r2SCAN run on SnCu2Ag (#216) finished: enthalpy of formation = 0.16 eV/atom
PBEsol run on ScAlO3 (C2/c) finished: enthalpy of formation = -3.46 eV/atom
PBEsol run on ZnAl2Se2Te2 (C2) finished: enthalpy of formation = -0.58 eV/atom
revTPSS run on scandium niobate (ScNbO4) (#119) (remark: doubtful: it includes the strain energy of another functional's geometry) finished: enthalpy of formation = -2.90 eV/atom
LDA run on ordered InSe0.5S0.5 (#160) finished: enthalpy of formation = -0.54 eV/atom
MACE-MPA-0 (machine-learned potential) run on AgLiSiO3 (#25) finished: enthalpy of formation = -1.95 eV/atom
LDA run on Mo4SSe5Te2 (#6) (remark: doubtful: it includes the strain energy of another functional's geometry) finished: enthalpy of formation = -0.58 eV/atom
PBE+U run on Pd20Eu3As6 (#225) finished: enthalpy of formation = -0.52 eV/atom
vdW-DF run on Ga2PAs (Cm) (remark: doubtful: it includes the strain energy of another functional's geometry) finished: enthalpy of formation = -0.38 eV/atom
r2SCAN run on AlScGaInO6 (#146) (remark: doubtful: it includes the strain energy of another functional's geometry) finished: enthalpy of formation = -2.73 eV/atom
PBEsol run on AuCs2AsCl6 (#225) finished: enthalpy of formation = -1.16 eV/atom
LDA run on Zn2Na2CS (#99) finished: enthalpy of formation = -0.09 eV/atom